DFT results

Compound; Space group; Case; Method; Result
RuV2Si; P4122, tetragonal; spin-orbit: if heavy; r²SCAN; "electron-phonon-coupling-weighted log-average phonon energy 26.7 meV; r2SCAN London penetration depth λL in the clean limit, including any SOC correction 56 nm; intrinsic coherence length ξ0 (r²SCAN, SOC-corrected where applicable) 202 nm; spread of the SC gap Δ(k) over the FS (r2SCAN, incl. any SOC correction) 43 %; λ⟨ω²⟩ (r2SCAN, with any SOC correction) 411 meV²"
B19 RhMo; -; spin-orbit: if heavy; r²SCAN; "electron-phonon-coupling-weighted log-average phonon energy 18.6 meV; r2SCAN London penetration depth λL in the clean limit, including any SOC correction 36 nm; intrinsic coherence length ξ0 (r²SCAN, SOC-corrected where applicable) 142 nm; spread of the SC gap Δ(k) over the FS (r2SCAN, incl. any SOC correction) 97 %; λ⟨ω²⟩ (r2SCAN, with any SOC correction) 255 meV²"
In2La5Ba; P4/mmm, tetragonal; -; GGA-PBEsol; "electron-phonon-coupling-weighted log-average phonon energy 6.5 meV; clean-limit London penetration depth 89 nm; superconducting coherence length in the clean limit 29 nm; relative spread of the superconducting gap Δk across the Fermi surface 32 %; twice the first moment of the Eliashberg function α²F(ω) 66 meV²"
Ti2MgSc2Li2B12; R3m, rhombohedral; -; r²SCAN; "electron-phonon-coupling-weighted log-average phonon energy 56.2 meV; clean-limit London penetration depth (r2SCAN) 64 nm; coherence length ξ of the defect-free superconductor calculated with the r2SCAN functional 1242 nm; superconducting gap variation over the Fermi surface (r2SCAN) 671 %; twice the first moment of the Eliashberg function α²F(ω) in r2SCAN 1473 meV²"
cubic antiperovskite ZnNi3N; -; -; GGA-PBEsol; "electron-phonon-coupling-weighted log-average phonon energy 13.7 meV; clean-limit London penetration depth 80 nm; superconducting coherence length in the clean limit 17 nm; relative spread of the superconducting gap Δk across the Fermi surface 85 %; twice the first moment of the Eliashberg function α²F(ω) 443 meV²"
Li3BO; R-3m, rhombohedral; -; GGA-PBEsol; "electron-phonon-coupling-weighted log-average phonon energy 58.5 meV; clean-limit London penetration depth 96 nm; superconducting coherence length in the clean limit 177 nm; relative spread of the superconducting gap Δk across the Fermi surface 203 %; twice the first moment of the Eliashberg function α²F(ω) 1961 meV²"
V4CP3; P63/mmc, hexagonal; spin-orbit: if heavy; r²SCAN; "electron-phonon-coupling-weighted log-average phonon energy 34.6 meV; λ⟨ω²⟩ (r2SCAN, with any SOC correction) 425 meV²"
Al7B18; R-3m, rhombohedral; spin-orbit: if heavy; r²SCAN; "electron-phonon-coupling-weighted log-average phonon energy 56.5 meV; r2SCAN London penetration depth λL in the clean limit, including any SOC correction 35 nm; intrinsic coherence length ξ0 (r²SCAN, SOC-corrected where applicable) 367 nm; spread of the SC gap Δ(k) over the FS (r2SCAN, incl. any SOC correction) 75 %; λ⟨ω²⟩ (r2SCAN, with any SOC correction) 2389 meV²"
BeScB2; Cmcm, orthorhombic; -; GGA-PBEsol; "electron-phonon-coupling-weighted log-average phonon energy 54.2 meV; twice the first moment of the Eliashberg function α²F(ω) 947 meV²"
Li2Zr3N4; R-3m; -; GGA-PBEsol; "electron-phonon-coupling-weighted log-average phonon energy 29.2 meV; clean-limit London penetration depth 62 nm; superconducting coherence length in the clean limit 34 nm; relative spread of the superconducting gap Δk across the Fermi surface 45 %; twice the first moment of the Eliashberg function α²F(ω) 1196 meV²"
Nb3As2Te2; P-3m1; -; GGA-PBEsol; "electron-phonon-coupling-weighted log-average phonon energy 13.8 meV; clean-limit London penetration depth 97 nm; superconducting coherence length in the clean limit 83 nm; relative spread of the superconducting gap Δk across the Fermi surface 56 %; twice the first moment of the Eliashberg function α²F(ω) 210 meV²"
YSc2Zr2N5; R-3m; spin-orbit: if heavy; r²SCAN; "electron-phonon-coupling-weighted log-average phonon energy 39.9 meV; r2SCAN London penetration depth λL in the clean limit, including any SOC correction 45 nm; intrinsic coherence length ξ0 (r²SCAN, SOC-corrected where applicable) 741 nm; spread of the SC gap Δ(k) over the FS (r2SCAN, incl. any SOC correction) 38 %; λ⟨ω²⟩ (r2SCAN, with any SOC correction) 902 meV²"